DFT results

crystal; space group; method; remark; result
BaGeAs₂O₈; C2/m; GW (G0W0 from HSE06); -; calculated minimum direct energy gap 6.581 eV
Ca₅VO₆; C2/m; HSE06; not the ground state; atomic volume 13.1 Å³/atom